Simulation summary

Within DFT-PBE, ZrTi5N6 (space group C2/m) (-2% equibiaxial strain in (001)) is found to have a unit-cell parameter a of 15.52 Å, a lattice parameter b of 2.990 Å, a lattice constant c of 5.342 Å, a density ρ of 5.884 g/cc, an average nearest-neighbor distance of 2.100 Å and a min. N–1NN distance of 2.075 Å.
Within PET-OMAD-S (machine-learned potential), In2Ga3P5 (space group R3m) is found to have a stiffness matrix element C44 of 31.83 GPa.
Within revPBE, face-centered cubic nickel is found to have a DOS within ~0.2 eV of EF of 1.726 states/eV per atom, an average Fermi velocity of 2.732 10⁵ m/s, a spin polarization near EF of -79.88 %, an isotropic shear modulus μ (Hill approximation) of 89.22 GPa, a Young's modulus (Voigt–Reuss–Hill average) of 230.0 GPa and a stiffness matrix element C11 of 256.3 GPa. Experiment gives it a shear modulus of 77 GPa (approximate), a Young's modulus of 207 GPa (fcc, average) and a C11 of 245 GPa (fcc).
Within DFT-PBE, GeCSe4 (space group Cc) is found to have a volume of 27 A^3/atom.
Within PET-OMat-S (machine-learned potential), RuCoTiSi6 (space group I4mm) is found to have a stiffness matrix element C44 of 108.3 GPa.
LiAg3Cl4 (space group C2/m) (-1.5% equibiaxial strain in (001)) was studied in PET-MAD-S 1.6 (machine-learned potential), where its volume equals 20 A^3/atom.
Within HSE06@PBE, gold(III) sulfide (Au2S3) (space group Fdd2) (remark: doubtful: the step to a band edge, which was taken from another method's bands, may not hold here) is found to have a calculated lowest direct band-gap energy E_dir of 0.872 eV.
Within DFT-PBEsol, beta-lanthanum is found to have a stiffness matrix element C44 of 22.51 GPa. In experiments on it, the C44 is 18 GPa (fcc, single crystal, 298 K, metastable fcc phase).
MgZn4S5 (space group R3m) (+0.5% equibiaxial strain in (0001)) was studied in DFT-PBE, where its strain energy equals 0.330 meV per atom and its half-trace of the in-plane stress tensor (compression negative) equals 0.657 GPa.
Within DFT-PBEsol, Sr2HfSnO6 (space group C2/m) is found to have a speed of sound (shear waves, polycrystal) of 3.389 km s⁻¹ and an elastic-constant Debye temperature TD of 474.3 K.
Within DFT-PBEsol, Fe4Co3 (space group R3) is found to have a DOS within ~0.2 eV of EF of 1.070 states/eV per atom, a spin polarization near EF of -49.89 % and a largest local spin magnetic moment μ_spin of 2.497 Bohr magnetons.
strontium magnesium fluoride (SrMgF4) (space group Cmc2_1) (-2% equibiaxial strain in (001)) was studied in DFT-PBE, where its unit-cell parameter a equals 3.894 Å, its lattice parameter b equals 14.44 Å, its lattice constant c equals 5.814 Å, its density ρ equals 3.817 g/cc, its average nearest-neighbor distance equals 2.058 Å and its min. Sr–1NN distance equals 2.470 Å. As measured, unstrained SrMgF4 (Cmcm) has a density of 3.9 g/cm³ (X-ray density, X-ray powder diffraction).
Within EAM (force field), CoAg2Ni (space group Pmm2) (P = 12 GPa) is found to have a volume of 13 A^3/atom.
GeSi5 (space group P3m1) (P = 4 GPa) was studied in Tersoff (force field) (remark: without LO-TO splitting), where its highest optical phonon frequency at Γ equals 554 cm-1.
GaInO3 (space group Cm) was studied in DFT-PBEsol, where its calculated band-gap energy equals 1.4 eV. Experiment gives GaInO3 (β-Ga2O3 type, C2/m) a band gap of 3.3 eV (approximate).
Within DFT-PBEsol, InYAl4N6 (space group Cm) is found to have an average of the 4 shortest interatomic distances from the Y site of 2.186 Å.
Within PBE+D3(BJ), MoSSe (space group Imm2) is found to have a unit-cell parameter a of 3.213 Å, a lattice parameter b of 24.91 Å, a lattice constant c of 5.553 Å, a density ρ of 6.187 g/cc and an average nearest-neighbor distance of 2.439 Å.
Within GFN1-xTB (tight binding), W2S3Se (space group Pmc21) is found to have a calculated band-gap energy of 1.6 eV.
Sr2Si (space group Pnma) was studied in DFT-PBEsol (remark: doubtful: the gap is so narrow that the bands may be inverted), where its me* equals 0.14 m0.
Li4Fe3O6 (space group P1) was studied in DFT (r2SCAN), where its magnetization M equals 0.0 μ_B/atom.
Within hybrid DFT (HSE06), Mn3SnN (space group R-3m) (+2.4% equibiaxial strain in (0001)) is found to have a magnetization M of 0.0 μ_B/atom. When unstrained Mn3SnN (perovskite, Pm-3m) is measured, the saturation moment per atom is 0.396 μB (ferromagnetic, per Mn atom).
Within PET-OMAD-S (machine-learned potential), Pd3Ag3Sn2 (space group P4mm) (at 10 GPa) is found to have a volume of 16 A^3/atom.
Within revPBE, Cu2SnMoS6 (space group R3) is found to have a DOS within ~0.2 eV of EF of 0.336 states/eV per atom.
SrIn2As2 (space group P6_3/mmc) was studied in DFT-PBEsol, where its volume equals 28 A^3/atom.